crystal; symmetry; theory; min. optical phonon freq. [cm-1]; maximum phonon frequency ω_max [cm-1]
Ra2SrCl6; I4/mmm, tetragonal; r2SCAN+rVV10; 39; 207